Compound & Space group & Case & Functional & Remark & Result \\
\hline
orthorhombic intermetallic Ca$_{2}$YAu$_{3}$ & Cmmm & neutral Ca vacancy defect (VCa), 24-site supercell & MS-B86bl & - & density of states within about 0.4 eV of the Fermi level 0.642 states/eV per atom \\
tetragonal Rb$_{2}$PoCl$_{6}$(101) surface & I4/m & slab thickness = 11.9 Å & DFT (PBEsol) & - & ionization energy 6.77 eV \\
Hf3Zr2C3N2 & Cm & B substituting for C (site 3 of 3), 1 in 9 & r2SCAN meta-GGA & - & substitution energy 1.18 eV \\
rhombohedral CaCr$_{2}$HfO$_{6}$ (calcium chromium hafnium oxide) & R3 & neutral O vacancy defect (VO) (4-fold site), 40 atoms per supercell, pure elements as reference & r²SCAN+rVV10 & doubtful: it includes the strain energy of another functional's geometry & defect formation energy 5.51 eV \\
tetragonal intermetallic Ta$_{4}$RhSn & I422 & - & optB88-vdW & - & calculated band gap 0.00 eV \\
MnFe2Rh9 & P4/mmm & neutral Fe vacancy, 48-atom cell & r²SCAN+rVV10 & not the ground state; doubtful & net spin moment of the cell 44.19 μB \\
orthorhombic ZrPdSi (zirconium palladium silicide) & Pnma & neutral Ag at an interstitial site (Ag$_{\mathrm{i}}$), 24 atoms per supercell, pure elements as reference & BEEF-vdW & - & defect formation energy 6.05 eV \\
orthorhombic Sc$_{8}$C$_{2}$BiPb$_{3}$ & Amm2 & - & HSE06 hybrid DFT & - & volume 21.6 Å³/atom \\